{"formula": "CsKS", "sg": "No. 129", "xc": "DFT-PBEsol", "Debye temperature ΘD from the average sound velocity [K]": 156.4}
{"formula": "InGa3N3As", "sg": "No. 8", "xc": "MACE-MPA-0 (machine-learned potential)", "Debye temperature ΘD from the average sound velocity [K]": 342.7}
{"formula": "InGaAlP3", "sg": "No. 9", "xc": "PET-OMat-S+D3(BJ) (machine-learned potential)", "Debye temperature ΘD from the average sound velocity [K]": 387.1}
{"formula": "Li2SnS3", "sg": "Cc", "xc": "SevenNet-0 (machine-learned potential)", "Debye temperature ΘD from the average sound velocity [K]": 247.7}
{"formula": "Ni6AuZn5", "sg": "No. 10", "xc": "DFT-PBEsol", "Debye temperature ΘD from the average sound velocity [K]": 362.2}
{"formula": "Na2HgSnSe4", "sg": "No. 82", "xc": "DFT-PBEsol", "Debye temperature ΘD from the average sound velocity [K]": 121.4}
{"formula": "YTaN2O", "sg": "No. 62", "xc": "DFT-PBEsol", "Debye temperature ΘD from the average sound velocity [K]": 558.5}
{"formula": "MgHg3SeTe3", "sg": "Pmm2", "xc": "DFT-r2SCAN", "Debye temperature ΘD from the average sound velocity [K]": 149.6}